Calculated properties

Calculations on Sr₆Mg₈Hg₆GeAs₁₄ [P3̄] (element: Ge) with a learned potential, harmonic, on a structure that the potential relaxed and DFT didn't yield a lowest Γ-point optical phonon frequency from a machine-learned potential (negative if imaginary) of -37 cm⁻¹, a highest zone-centre mode wavenumber from an ML force field neglecting LO/TO splitting of 295 cm⁻¹, a lowest phonon frequency at cell-doubling wavevectors from a machine-learning potential (negative if imaginary) of -50 cm⁻¹, an imaginary soft-mode frequency from an ML potential (most negative value, 0 if none) of -50 cm⁻¹ and a highest phonon wavenumber calculated with a machine-learning force field of 307 cm⁻¹.